VCr2 (Fd-3m, #227)
functional: DFT-LDA
formation energy per atom: 0.06 eV per atom

Ir3NiAu (P2/c), 2 + 2 superlattice
functional: PET-OMat-S (machine-learned potential)
formation energy per atom: 0.17 eV per atom

GeSnC (I41md, #109)
functional: DFT (PBEsol)
formation energy per atom: 0.75 eV per atom

Fe2GaGe (Fm-3m, #225)
functional: MACE-MPA-0 (machine-learned potential)
formation energy per atom: -0.01 eV per atom

Ir2Sn2SeS (Pc, #7), 2 + 2 superlattice
functional: DFT-LDA
remark: doubtful: it includes the strain energy of another functional's geometry
formation energy per atom: -0.46 eV per atom

In2AlPBi2 (I-4m2)
functional: r2SCAN meta-GGA
formation energy per atom: -0.10 eV per atom

Ti2RhAu3 (P4mm, #99)
functional: DFT (PBEsol)
formation energy per atom: -0.54 eV per atom

Ta4ReWMnCr (Pm, #6), 2 + 2 superlattice
functional: DFT (PBEsol)
formation energy per atom: -0.19 eV per atom

Nb4MoCo3 (P4/mmm, #123)
functional: DFT (PBEsol)
formation energy per atom: -0.05 eV per atom

Mg2YSi2 (I4/mmm, #139)
functional: rSCAN
remark: doubtful: it includes the strain energy of another functional's geometry
formation energy per atom: -0.42 eV per atom

Pt2Mg3Ag3 (R-3m, #166), 1 + 1 superlattice
functional: HSE06 hybrid DFT
formation energy per atom: -0.39 eV per atom

TaVIr2 (P4/mmm), 3 + 3 superlattice
functional: DFT (PBEsol)
formation energy per atom: -0.51 eV per atom

Sc2InS (P63/mmc, #194)
functional: DFT (PBEsol)
formation energy per atom: -1.27 eV per atom

MoRuSi (Pnma, #62)
functional: DFT-LDA
remark: doubtful: it includes the strain energy of another functional's geometry
formation energy per atom: -0.41 eV per atom

BaSrZn2Si2 (P4mm, #99)
functional: r2SCAN meta-GGA
formation energy per atom: -0.41 eV per atom

MgSiAsP (I212121, #24), 1 + 1 superlattice
functional: SCAN+rVV10
formation energy per atom: -0.45 eV per atom